{"compound": "InGa3AlAs5", "space_group": "Cm", "system": "(010) surface, 8.3 Å film", "method": "DFT-PBE", "conduction band minimum below the vacuum level [eV]": 3.91}